monoclinic (P21/c) Hf0.5Zr0.5O2 with Co on 6.25% of the cation sites and compensating vacancies on 3.12% of the O sites, stress-free, one quasi-random Hf15Zr15Co2O62 cell by r2SCAN (remark: not checked against measurements) => direction-averaged optical permittivity 4.67
tetragonal (P42/nmc) phase of ZrO2 doped with Ca on 9.38% of cation sites, with 4.69% of the O sites vacant for charge compensation, stress-free, one quasi-random Zr29Ca3O61 cell by r2SCAN (remark: not checked against measurements; the tetragonal cell is distorted, and is tetragonal only on average) => direction-averaged optical permittivity 4.88
tetragonal (P42/nmc) HfO2 with Mg on 3.12% of the cation sites and compensating vacancies on 1.56% of the O sites, clamped to the polar phase's (111) plane at +1% biaxial strain, in its own lowest orientation, one quasi-random Hf31MgO63 cell by r2SCAN (remark: not checked against measurements; the tetragonal cell is distorted, and is tetragonal only on average) => direction-averaged optical permittivity 4.62
monoclinic (P21/c) ZrO2 with Sc on 9.38% of the cation sites and V on 9.38% of the cation sites, stress-free, one quasi-random Zr26Sc3V3O64 cell by r2SCAN (remark: not checked against measurements) => direction-averaged optical permittivity 5.08
Hf0.5Zr0.5O2:Dy (12.5 cat%) in the monoclinic P21/c phase with compensating V_O on 3.12% of sites, stress-free, one quasi-random Hf14Zr14Dy4O62 cell by r2SCAN (remark: not checked against measurements) => direction-averaged optical permittivity 4.57
tetragonal (P42/nmc) phase of HfO2 doped with Y on 6.25% of cation sites, with 1.56% of the O sites vacant for charge compensation, clamped to the polar phase's (111) plane at 0% biaxial strain, in its own lowest orientation, one quasi-random Hf30Y2O63 cell by r2SCAN (remark: not checked against measurements; the tetragonal cell is distorted, and is tetragonal only on average) => direction-averaged optical permittivity 4.64
tetragonal (P42/nmc) phase of HfO2 with cation-site V on 3.12% of cation sites and anion-site N on 1.56% of anion sites, stress-free, one quasi-random Hf31VO63N cell by r2SCAN (remark: not checked against measurements; the tetragonal cell is distorted, and is tetragonal only on average) => direction-averaged optical permittivity 4.79
tetragonal P42/nmc ZrO2 with In and Nb substituting 6.25% and 6.25% of the cations, respectively, stress-free, one quasi-random Zr28In2Nb2O64 cell by HSE06 (remark: not checked against measurements) => direction-averaged optical permittivity 4.74
tetragonal (P42/nmc) phase of HfO2 doped with Be on 3.12% of cation sites, with 1.56% of the O sites vacant for charge compensation, clamped to the polar phase's (001) plane at 0% biaxial strain, in its own lowest orientation, one quasi-random Hf31BeO63 cell by r2SCAN (remark: not checked against measurements; the tetragonal cell is distorted, and is tetragonal only on average) => direction-averaged optical permittivity 4.62
tetragonal (P42/nmc) phase of Hf0.5Zr0.5O2 doped with Be on 3.12% of cation sites, with 1.56% of the O sites vacant for charge compensation, stress-free, one quasi-random Zr16Hf15BeO63 cell by PBEsol (remark: not checked against measurements; the tetragonal cell is distorted, and is tetragonal only on average; the cell is held, and may deform if free) => direction-averaged optical permittivity 5.26
HfO2:La (6.25 cat%) in the monoclinic P21/c phase with compensating V_O on 1.56% of sites, stress-free, one quasi-random Hf30La2O63 cell by r2SCAN (remark: not checked against measurements) => direction-averaged optical permittivity 4.54
Hf0.5Zr0.5O2, tetragonal, S.G. P42/nmc, 18.8% of cation sites occupied by Ti, stress-free, one quasi-random Hf13Zr13Ti6O64 cell by PBEsol (remark: not checked against measurements; the tetragonal cell is distorted, and is tetragonal only on average; the cell is held, and may deform if free) => direction-averaged optical permittivity 5.60
Co-doped polar orthorhombic HfO2 (Pca2₁) with Co on 3.12% of cation sites and charge-compensating vacancies on 1.56% of O sites, stress-free, one quasi-random Hf31CoO63 cell by LDA (remark: not checked against measurements; the gap is narrow, which makes responses unsure) => direction-averaged optical permittivity 5.19
tetragonal (P42/nmc) ZrO2 with Pb on 3.12% of the cation sites and compensating vacancies on 1.56% of the O sites, stress-free, one quasi-random Zr31PbO63 cell by PBEsol (remark: not checked against measurements) => direction-averaged optical permittivity 5.64
polar orthorhombic (Pca21) ZrO2 with Ce on 25% of the cation sites, stress-free, one quasi-random Zr24Ce8O64 cell by HSE06 (remark: not checked against measurements; the polar phase is strongly distorted) => direction-averaged optical permittivity 4.91
tetragonal (P42/nmc) phase of ZrO2 doped with Gd on 6.25% of cation sites, with 1.56% of the O sites vacant for charge compensation, clamped to the polar phase's (001) plane at 0% biaxial strain, in its own lowest orientation, one quasi-random Zr30Gd2O63 cell by r²SCAN+rVV10 (remark: not checked against measurements) => direction-averaged optical permittivity 5.02
P21/c monoclinic ZrO2 with cation-site Gd (6.25%) and anion-site F (3.12%), stress-free, one quasi-random Zr30Gd2O62F2 cell by LDA (remark: not checked against measurements) => direction-averaged optical permittivity 5.17
tetragonal (P42/nmc) ZrO2, clamped to the polar phase's (011) plane at -3% biaxial strain, in its own lowest orientation by LDA (remark: not checked against measurements) => direction-averaged optical permittivity 5.58
ZrO2:Sb (6.25 cat%) in the monoclinic P21/c phase with compensating V_O on 1.56% of sites, stress-free, one quasi-random Zr30Sb2O63 cell by HSE06 (remark: not checked against measurements) => direction-averaged optical permittivity 4.60
tetragonal (P42/nmc) phase of HfO2 doped with Al on 6.25% of cation sites, with 1.56% of the O sites vacant for charge compensation, clamped to the polar phase's (111) plane at +3% biaxial strain, in its own lowest orientation, one quasi-random Hf30Al2O63 cell by r²SCAN+rVV10 (remark: not checked against measurements; the tetragonal cell is distorted, and is tetragonal only on average) => direction-averaged optical permittivity 4.56
ZrO2 in the polar orthorhombic Pca2₁ phase with Al on 6.25% of the cation sublattice, layered by filling adjacent cation planes ⊥ b in turn, and charge-compensating vacancies on 1.56% of O sites, stress-free, Zr30Al2O63 cell by HSE06 (remark: not checked against measurements) => direction-averaged optical permittivity 4.55
polar orthorhombic (Pca21) ZrO2 with Y on 3.12% of the cation sites and F on 1.56% of the anion sites, stress-free, one quasi-random Zr31YO63F cell by PBEsol (remark: not checked against measurements) => direction-averaged optical permittivity 5.45
tetragonal (P42/nmc) phase of Hf0.5Zr0.5O2 doped with Gd on 6.25% of cation sites, with 1.56% of the O sites vacant for charge compensation, clamped to the polar phase's (111) plane at +2% biaxial strain, in its own lowest orientation, one quasi-random Hf15Zr15Gd2O63 cell by r2SCAN (remark: not checked against measurements; the tetragonal cell is distorted, and is tetragonal only on average) => direction-averaged optical permittivity 4.76
polar orthorhombic (Pca21) Hf0.5Zr0.5O2 with Sb on 12.5% of the cation sites and compensating vacancies on 3.12% of the O sites, stress-free, one quasi-random Hf14Zr14Sb4O62 cell by PBEsol (remark: not checked against measurements) => direction-averaged optical permittivity 5.57